Compound	System	Theory	Total spin population on the atoms of the first reactant
complex of CoCl with SiCl4 produced in the gas-phase abstraction reaction between CoCl2 and SiCl3	triplet state	ωB97X-D3(BJ)	2.03
TS(NiCl2 + SiHCl3 → Ni(SiCl3)Cl + HCl, gas-phase silylation)	triplet pathway	ωB97X-D3(BJ)	1.72